AgMg2SrSi (I4mm, tetragonal) was studied in PBEsol+D3(BJ), where its density of states within about 0.2 eV of the Fermi level equals 0.406 states/eV per atom.

Ti2InC (R-3m, rhombohedral) was studied in MS0, where its density of states within about 0.2 eV of the Fermi level equals 0.313 states/eV per atom and its mean Fermi velocity equals 4.672 10⁵ m/s.